We ran rev-vdW-DF2//r²SCAN+rVV10 on the reaction O-H* + HfCp2Me2 → O-Hf(C5H5)2Me* + CH4 (HfCp2Me2 = bis(cyclopentadienyl)dimethylhafnium) at a full inhibitor layer of acetylacetone (enol) (bound by Hacac + OH* → C5H7O2* + H2O; 3.3 per nm²) on amorphous HfO₂ with 6.7×10¹⁴ OH/cm² (lateral cell area: 1.19 nm²) (remark: not checked against measurements; a spectator ligand has slipped on or left its metal; a surface atom is drawn up, over an unknown barrier; one patch of a glass that a learned potential made) and found that its reaction energy (from the separated reactants to the adsorbed products) is 0.10 eV.
When the gas-phase protolysis IrH(CO)4 + HCOOH → Ir(HCOO)(CO)4 + H2 is calculated with PW6B95-D3(BJ)//ωB97X-D3(BJ) (remark: the same calculation in ωB97M-V missed its lab check on transition metals' reaction enthalpies), the reaction enthalpy at 298 K is 52.5 kJ/mol.